Computed values

GaAlPBi [Pmm2] by HSE06 -> computed Eg 0.33 eV
ZrCdRb2O4 [I-4] by HSE06 -> computed Eg 4.22 eV
Ni3Nb [P6_3/mmc] by PBEsol -> computed Eg 0.00 eV
PtScMg [Cmcm], -3% biaxial strain in the (001) plane by r2SCAN -> computed Eg 0.00 eV
CaInSCl [R3m] by evGW0@r²SCAN -> computed Eg 3.59 eV
Ga3AlB3N7 [R3m], at 12 GPa by r2SCAN -> computed Eg 3.20 eV
Sn4AsBr5 [C2/m] by evGW0@PBEsol -> computed Eg 1.02 eV
PtCu3Mo4 [Cmm2] by r²SCAN+SOC -> computed Eg 0.00 eV